DFT results

compound & case & method & remark & result \\
\hline
tetragonal HfO2(100) on Li3N(10-10) & - & r²SCAN+rVV10 with HSE06 band edges & - & valence offset (film less substrate) -2.29 eV; conduction offset (film less substrate) 2.01 eV \\
AlN(11−20) (wurtzite structure) covered by AgMg(110) & - & r²SCAN+rVV10 with HSE06 band edges & - & electron barrier 2.79 eV \\
Ga4GeO8(20-1) with a Pt2Si(100) overlayer & - & r²SCAN+rVV10 with HSE06 band edges & this method failed a lab check: a barrier's change between two metals on one substrate & electron barrier -0.18 eV; hole barrier 4.43 eV \\
Al3Ir gate on a-HfO2 & - & r²SCAN & a learned potential made the glass; this method failed a lab check: effective work function on HfO₂ & effective work function 3.551 eV \\
Mo_Ti at the C49-TiSi2(010)/Si0.5Ge0.5(001) interface & 1.62·10¹⁴ at./cm² & r²SCAN & an idealized interface; this method failed its lab check & electron barrier 0.35 eV; hole barrier 0.24 eV \\
film of TaPt3 on AlN(0001) & - & r²SCAN & - & interface energy 2.25 J/m² \\
AlGaN2(010) [wurtzite (10-10)] on HgCdO2(100) & - & r²SCAN+rVV10 with HSE06 band edges & - & valence offset (film less substrate) -0.11 eV; conduction offset (film less substrate) 2.43 eV \\
crystalline Nb3AlN4 gate on a-HfO2, interfacial oxygen 2 nm⁻² & - & r²SCAN with HSE06 band edges & a learned potential made the glass; doubtful & hole barrier 3.997 eV \\
solid solution of sulfur in silver & - & r²SCAN & - & slope of the stacking-fault energy -2.523 mJ/m² per at.%; stacking-fault energy of the pure metal 18.212 mJ/m²; volume added per dissolved atom 1.370 Å³ \\
film of HfSi on Si(111), with Pt segregated at the interface & - & r²SCAN & - & interface energy 0.60 J/m² \\
substitutional Sb on the N site at the Al0.25Ga0.75N/GaN(0001) interface & 2.85·10¹⁴ at./cm² & HSE06 & - & segregation energy (from the interior of GaN) -0.03 eV; segregation energy (from the interior of Al0.25Ga0.75N) -0.43 eV; partition energy (inside Al0.25Ga0.75N less inside GaN) 0.40 eV; shift of the band offsets (Al0.25Ga0.75N less GaN) -0.16 eV \\
MoY gate on a-SiO2 & - & r²SCAN & a learned potential made the glass & effective work function 3.173 eV; work function of the parted electrode 2.835 eV; unrelaxed work of separation 2.883 J/m² \\
film of NiAl on N-terminated diamond(001) & - & r²SCAN & - & interface energy 2.74 J/m² \\
I4/mmm Gd2BiO2(101) on Fm-3m Na2Se(110) & - & r²SCAN+rVV10 & - & shortest distance across 2.24 Å; interface dipole -0.44 eV \\
film of Pd2Si on InAs(110) & - & r²SCAN with HSE06 band edges & this method failed a lab check: a barrier's change between two contacts on one III–V crystal; this method failed a lab check: a barrier's change between two nitrides or other such compounds on Si or Ge & electron barrier -0.45 eV; hole barrier 0.70 eV \\
TiO2(001) (anatase structure) covered by CuPd(110) & - & r²SCAN+rVV10 with HSE06 band edges & - & electron barrier 0.41 eV \\
Au(111)/1L-ZrS2 & - & r²SCAN+rVV10 with HSE06 band edges & this method failed a lab check: a barrier's change between two contacts, against spectra & electron barrier 0.324 eV; hole barrier 1.662 eV \\
interface of Ge with Hg0.25Zn0.375Mg0.375S on a (110) Ge substrate & - & HSE06 + SOC & this method failed a lab check: barrier for electrons & electron barrier from the first layer into the second -0.255 eV \\
a-Zr0.8Al0.2O1.9/GaN heterojunction & - & r²SCAN with hybrid band edges & a learned potential made the glass; this method failed a lab check: barrier for electrons & electron barrier 1.656 eV \\
PdSi(111) (MnP structure) covered by TiN(001) & - & r²SCAN+rVV10 & - & work of separation 1.57 J/m²; work of adhesion (at most twice the metal's surface energy) 1.57 J/m²; contact angle 97 degrees; spacing 2.09 Å \\
CaMg2As2(0001) on CdP2(100) & - & r²SCAN+rVV10 & - & work of separation 0.82 J/m²; shortest distance across 2.51 Å; interface dipole -0.69 eV \\
HoTl(110) on Ba2OTe(001) & - & r²SCAN+rVV10 & this method failed a lab check: work of separation & work of separation 0.65 J/m² \\
ZrO2(111) (baddeleyite structure) covered by Sn(100) & - & r²SCAN+rVV10 & this method failed a lab check: a work of adhesion's change between two substrates & work of separation 0.47 J/m²; work of adhesion (at most twice the metal's surface energy) 0.47 J/m²; contact angle 102 degrees \\
SiO2/Si(001):C_Si, interface site, rough model & 1.69·10¹⁴ at./cm² & r²SCAN & energies inside the oxide are probably several eV too high; a lone dopant may differ; an idealized interface; this method failed its lab check & energy relative to the main interface site (in place of Si, in the interior of SiO2) 6.41 eV; energy relative to the main interface site (in place of O, in the interior of SiO2) 2.67 eV \\
NdB6(111) on CsCuO(110) & - & r²SCAN+rVV10 & this method failed a lab check: work of separation & work of separation 0.34 J/m² \\
Nb3Se4(10-10) on NiSb(0001) & - & r²SCAN+rVV10 & - & shortest distance across 2.37 Å; contact potential -0.99 eV \\
GaAs(110) on CuInSe2(110) & - & HSE06 & this method missed its lab check & conduction offset (film less substrate) 0.77 eV \\
Sb in place of Si at the interface of PtSi(110) on Si(111) & 1.3×10¹⁴ per cm² & HSE06 & an idealized interface; the same calculation in r2SCAN failed its lab check & segregation energy (from the interior of Si) -1.18 eV; segregation energy (from the interior of PtSi) -1.53 eV; partition energy (inside PtSi less inside Si) 0.34 eV; shift of the electron barrier (doped less clean) -0.10 eV \\
largely disordered Ru3Sr on amorphous Al2O3 with 7 O/nm² between them & - & r²SCAN & a learned potential made the glass; this method failed its lab check & effective work function 3.570 eV \\
crystalline Zr3TaC4 on amorphous HfO2 & - & r²SCAN with HSE06 band edges & a learned potential made the glass; doubtful & hole barrier 3.917 eV \\
R-3m RbTbSe2(10-11) on Fd-3m Si(100) & - & r²SCAN+rVV10 with HSE06 band edges & 4f levels left out & valence offset (film less substrate) -1.09 eV; conduction offset (film less substrate) 0.33 eV \\
SiGe(110) on CuBr(110) & - & r²SCAN+rVV10 & not checked against measurements & valence offset (film less substrate) -0.07 eV; conduction offset (film less substrate) -0.25 eV \\